Calculated properties

Cl4MnNaRb in P2_1/m / r2SCAN+SOC / orbital magnetic moment of manganese with spins along the b axis: 0.005 μ_B / orbital moment μL of Mn for spins parallel to [1 0 −0.30]: 0.005 μ_B
Cr8Ir in I4/mmm, 193Ir Mössbauer spectrum / r2SCAN meta-GGA / Ir quadrupole splitting: 1.15 mm/s / Vzz at the Ir nucleus: 7.44 ×10²¹ V/m² / iridium electric field gradient (EFG) asymmetry parameter: 0.00
spinel MnCr2S4 in Fd-3m, neutral Cr vacancy, Cr-rich / r2SCAN meta-GGA / unrelaxed formation energy E_f: 5.58 eV
LiNa3O7P2 in C222_1, for T = 300 K / r2SCAN meta-GGA / 50% thermal conductivity accumulation frequency: 72 1/cm
YIrZn in Pnma / r2SCAN meta-GGA / Vzz at the Ir nucleus: 15.4 ×10²¹ V/m² / iridium electric field gradient (EFG) asymmetry parameter: 0.87 / modulus of the iridium nuclear quadrupole coupling e²Qq/h: 304 MHz / highest nuclear quadrupole resonance frequency of iridium: 170 MHz
Ir2Ru3V3 in Pmmm, Mössbauer signal from 193Ir nuclei / r2SCAN meta-GGA / Ir quadrupole splitting: -1.00 mm/s / Vzz at the Ir nucleus: -6.05 ×10²¹ V/m² / iridium electric field gradient (EFG) asymmetry parameter: 0.68
GdILi2O6 in R-3 / r2SCAN+SOC / m_orb(Gd) for M ∥ c: 0.015 μ_B / Gd orbital moment for magnetization along the a axis: 0.017 μ_B
LiMg2HgF8 in Cmmm / r2SCAN shifted to the HSE06 gap / linear absorption coefficient (direct transitions, 589 nm): 4.4 per μm
Nb2O6Sr in P2_1/c, tungsten on the niobium site, at (0.01, 0.53, 0.14) on a 4e lattice site / r2SCAN with HSE06 band edges / full width at half maximum of the emission band at 300 K for hole capture at charge 0: 0.62 eV
6H-SiC in P63mc, B on C's site, site 2b at 1/3 2/3 0.04, in the growth that favours it most / r2SCAN with HSE06 band edges / formation energy ΔEf with the Fermi level at the center of the bandgap: 1.48 eV
Sc2S3 in P-1 / r2SCAN+SOC / Seebeck coefficient S of the undoped material in its most conductive direction at 900 K: 0 μV K⁻¹
Ba2GeO4 in P21/c, Al on Ge's site, in the growth that favours it most / r2SCAN with HSE06 band edges (remark: further charges may be stable) / formation energy ΔEf with the Fermi level at the center of the bandgap: -0.42 eV